Calculated properties

We ran DFT (r2SCAN) on NaH3As2O7 [C2/m] and found that its occupation n_2p per O atom is 5.0 and its occupied O 2p band center relative to the valence band maximum is -2.43 eV.